{"formula": "4H-SiC:Tl (P63mc, [Tl] = 3.0×10²¹ cm⁻³, 6.25% of C sites)", "case": "periodic array of neutral dopants, site beside 4 Si (hexagonal), at the undoped r2SCAN lattice, site symmetry 3m, no spin-orbit coupling", "xc": "TASK on r2SCAN geometries", "remark": "not checked against measurements; the structure may be peculiar to so small a cell; another form is close in energy, and other methods may prefer it", "calculated mean energy of the third-lowest impurity band in the gap (above the valence band edge) [eV]": 2.75, "calculated bottom of the third-lowest impurity band in the gap (above the valence band edge) [eV]": 2.25, "calculated top of the third-lowest impurity band in the gap (above the valence band edge) [eV]": 3.50, "filling of the third-lowest impurity band in the gap [%]": 50, "share on Tl of the third-lowest impurity band in the gap [%]": 31, "share on Tl's neighbors of the third-lowest impurity band in the gap [%]": 25}
{"formula": "I-doped β-Ga2O3 (C2/m, 5.56% of O sites substituted, 3.2×10²¹ cm⁻³)", "case": "periodic array of neutral dopants, site beside 3 Ga (1 of them tetrahedral), at the undoped r2SCAN lattice, no spin-orbit coupling", "xc": "LAK on r2SCAN geometries", "remark": "not checked against measurements; the valence band edge is ill-defined", "calculated mean energy of the third-lowest impurity band in the gap (above the valence band edge) [eV]": 1.00, "calculated bottom of the third-lowest impurity band in the gap (above the valence band edge) [eV]": 0.85, "calculated top of the third-lowest impurity band in the gap (above the valence band edge) [eV]": 1.17, "filling of the third-lowest impurity band in the gap [%]": 100, "share on I of the third-lowest impurity band in the gap [%]": 44, "share on I's neighbors of the third-lowest impurity band in the gap [%]": 4}